We ran r2SCAN+rVV10 on Sn₃Br₂I₄ (P3̄m1) (pressure: 6 GPa) and found that its calculated E_g^dir is 1.371 eV.
When Y₂NiZn₃ (Pmm2) is calculated with PBEsol, the N(E) within ~0.2 eV of E_F is 0.806 states/eV per atom.
When Rb3CsAg2Bi2 (Pm) is calculated with rMS-RPBEl (remark: doubtful), the harmonic mean of the directional hole effective masses is 2.196 m_e.
When Cu₃Ag (I4/mmm) is calculated with PET-MAD-S 1.6 (machine-learned potential), the E_form is 0.09 eV per atom.
We ran HSE06 on RbBiCl₆ (R3̄m) and found that its calculated energy gap is 1.83 eV.
When silver cyanide (R3m) (ε_biax = +0.5% in the (112̄0) plane) is calculated with evGW0@r2SCAN, the calculated energy gap is 6.16 eV.
When AsSbSTe₂ (Cm) is calculated with vdW-DF-C09, the E_form is -0.01 eV per atom.
We ran HSE06+D3 on C₂H₅N₁₁O₂ (P1̄) (pressure: 1.5 GPa) and found that its calculated E_g^dir is 3.206 eV.
When ordered LiTaSe₀.₅Te₁.₅ (P3m1) (pressure: 2 GPa) is calculated with PBEsol, the harmonic mean of the directional hole effective masses is 0.797 m_e.
We ran MACE-MPA-0 (machine-learned potential) on Hf2TlN (R3m) and found that its bulk modulus B_0 is 130 GPa.
We ran HSE06 on Ge₇Si₂C₃ (P3m1) (remark: doubtful: it includes the strain energy of another functional's geometry) and found that its E_form is 0.53 eV per atom.
We ran r2SCAN on ordered Sr₀.₇₅Ca₀.₂₅Ag₂ (C2) (pressure: 2 GPa) and found that its N(E) within ~0.4 eV of E_F is 0.368 states/eV per atom.